DFT results

Compound & Symmetry & Case & Functional & Remark & Mean electron effective mass [electron masses] & observed \\
\hline
Sc2In3YN6 & P3m1, No. 156 & - & HSE03 & - & 0.52 & - \\
ScAgO2 & P3m1, No. 156 & - & MS-PBEl & - & 0.42 & - \\
Y3GaO6 & Cmc21 & - & LMBJ & - & 0.65 & - \\
Sb2S2Se & R-3m, No. 166 & - & rev-vdW-DF2 & - & 0.16 & - \\
Sr4Hf3O10 & I4/mmm, No. 139 & - & GGA-PBEsol & - & 0.48 & - \\
Pb3MoO6 & C2/m, No. 12 & -1% (001) biaxial strain & WC & - & 0.64 & - \\
Y2ScNbO7 & Cmcm, No. 63 & - & r²SCAN & doubtful & 1.71 & - \\
CdS (cadmium(II) sulfide) & R-3m, No. 166 & - & GLLB-SC & - & 0.18 & CdS (P63mc): electron mass = 0.2 m_e (300 K) \\
CdH2F4 & Fddd, No. 70 & - & GLLB-SC & - & 0.61 & - \\
Sr2Te3 & P-1, No. 2 & - & MGGAC & - & 0.25 & - \\
RbAgHgSe2 & I-4m2, No. 119 & - & mBEEF & - & 0.15 & - \\
C14H14Cl2N2O4Pt & C2/c, No. 15 & P = 6 GPa & HSE06+D3 & - & 2.80 & - \\
ordered Mg0.5Zn0.5SnTe2 & Pmm2, No. 25 & - & r²SCAN & - & 0.29 & - \\
SnZn7S7Se & P3m1, No. 156 & - & PBEsol+D3(BJ) & doubtful: the gap is so narrow that the bands may be inverted & 0.85 & - \\
C6H6BFO2 & P21/c, No. 14 & +1% (010) biaxial strain & r²SCAN+D3(BJ) & doubtful & 3.00 & - \\
alpha-UCdO4 & - & +4.5% (0001) biaxial strain & PBEsol+D3(BJ) & doubtful & 4.12 & - \\